Calculated properties

formula, space group, case, method, remark, DOS near E_F (about ±0.4 eV) [states/eV per atom]
SnWS2TeSe, P3m1, "neutral Te-on-Sn antisite, 24-atom cell", vdW-DF-cx, -, 0.194
trigonal B3N2P, P3m1, "sulfur at the nitrogen position (site 2 of 2), 1/8 substitution", DFT (r2SCAN), -, 0.093
rhombohedral In4GaSb5 (indium gallium antimonide), R3m, "tellurium at the antimony position (site 1 of 5), 20% Te-doped", LAK, doubtful, 0.266
monoclinic Be4HfTi3Si4 (beryllium hafnium titanium silicide), P2/m, -, PW91, -, 0.277